Simulation summary

missing O atom with N added, near the boundary of amorphous SiO$_2$ on amorphous InGaZnO$_4$, in the amorphous InGaZnO$_4$, 2.2 Å away from interface 2 | TASK (remark: one site in one model; the same calculation in HSE06 missed its lab check) | transition level above valence band of amorphous InGaZnO4 (0/-1) 1.33 eV
N on O's site with added F near the interface of amorphous Al2O3 on amorphous InGaZnO4, 0.2 Å into the amorphous InGaZnO4 from interface 1 | HISS (remark: one site in one model; a metastable level in HSE06; the glass itself may hold the carrier; its depth differs with its charge; the same calculation in HSE06 missed its lab check) | transition level above valence band of amorphous InGaZnO4 (+1/0) 2.57 eV | transition level above valence band of amorphous InGaZnO4 (0/-1) 2.70 eV